Computed values

* TiMo₅RuAg (Pmm2): GGA-PBEsol density 10.02 g/cm³, mean distance to the nearest neighbour 2.493 Å, lattice constant a 4.966 Å, lattice constant b 4.978 Å, lattice constant c 4.939 Å, mean distance from the Ru site to its 12 nearest neighbours 2.760 Å